First-principles data

[PBEsol] Ca4TeS3 (space group Pm-3m): E_form = -1.97 eV atom⁻¹
[PBEsol] VWN (space group P4/nmm): E_form = -0.47 eV atom⁻¹
[PBEsol] Sn2GeSi (space group P-4m2): E_form = 0.09 eV atom⁻¹
[PBE] TaMo (space group Pm-3m): E_form = -0.18 eV atom⁻¹